Computed values

r2SCAN+D3 gives OsI3 (space group P6_3/mcm, #193) a shear modulus of 8 GPa and a Young's modulus of 22 GPa. RPBE predicts that WTi7N8 (100) (space group Fm-3m, #225) has an adsorption energy of O by RPBE of -1.00 eV. r2SCAN+rVV10 predicts that SnCdRb2Te4 (space group I-42m, #121) has a bulk modulus of 20 GPa. r2SCAN gives Lu2W3O12 (space group Pbcn) a density of 5.29 g/cm³, an energy above competing phases of -5 meV/atom and a cohesive energy of 6.75 eV/atom. r2SCAN gives ThGd2CaS6 (space group Pmn2_1, #31) a shear modulus of 39 GPa and a Young's modulus of 101 GPa. r2SCAN gives ThP2O7 (space group P-1, #2) an energy of formation of -2.97 eV/atom. HSE06, as a correction to r2SCAN+rVV10 predicts that Al2Ga2Ge4TeSe3 (0001) (space group R3m, #160) (remark: from the mean of two unlike faces) has an ionisation energy by HSE06 of 4.71 eV and an electron affinity by HSE06 of 3.80 eV. r2SCAN+D4 predicts that SiTeS (space group P21/c) has a volume of 30.0 Å³/atom. r2SCAN gives Ti5AlSb3 (space group P63/mcm) a volume of 17.9 Å³/atom. r2SCAN gives GaWTaTi (space group P4/nmm, #129) an energy of formation of -0.14 eV/atom. HSE06+D3 predicts that GeSi17C18 (space group Pm, #6) has a computed band gap of 3.11 eV. r2SCAN predicts that V2LiO4 spinel has a shear modulus of 68 GPa and a Young's modulus of 178 GPa. r2SCAN predicts that In2Hg3O6 (space group P6_3/mcm, #193) has a volume of 17.4 Å³/atom. HSE06 predicts that InZnY3CaSe8 (space group R3m, #160) has a computed band gap of 0.83 eV. r2SCAN predicts that Sn7InSr8O24 (1-10) (space group P-1, #2) has a surface energy of 1.34 J/m2. r2SCAN predicts that Nb4Pb3O13 (space group R3m, #160) has an energy of formation of -2.48 eV/atom. HSE06 predicts that YBO3 (space group R-3c, #167) has a computed least direct gap of 7.06 eV, a density of 4.14 g/cm³ and an energy above competing phases of 35 meV/atom. r2SCAN predicts that Al2Zn3La (space group Cmmm, #65) has a density of 5.80 g/cm³, an energy above competing phases of 65 meV/atom, a cohesive energy of 2.96 eV/atom and a states at Fermi level of 0.38 per eV per atom. the study of a defect (r2SCAN+rVV10, against HSE06's band edges) predicts that Zr_Al in AlInN2 (space group P1, #1) has a defect's formation energy in mid-gap, under the growth that favours it of -0.80 eV. r2SCAN gives Mo3Yb2O12 (space group P-42_1m, #113) (remark: the magnetic order is undecided) a net moment of 0.12 μB/atom. HSE06 gives W2Y3SbO12 (space group Pc, #7) a computed least direct gap of 3.00 eV. r2SCAN predicts that Al8Y2SrC8 (001) (space group P2/m, #10) has a surface energy of 0.62 J/m2. an estimate of Ce³⁺'s light (r2SCAN+U ΔSCF and a learned potential's force constants, scaled to measurement) predicts that GaMgBaLiSiN4 (space group I-4, #82) has an estimated energy of Ce³⁺'s 5d-4f emission of 1.68 eV. r2SCAN predicts that TaAg3Te3Se (space group R3m, #160) has a net moment of 0.00 μB/atom.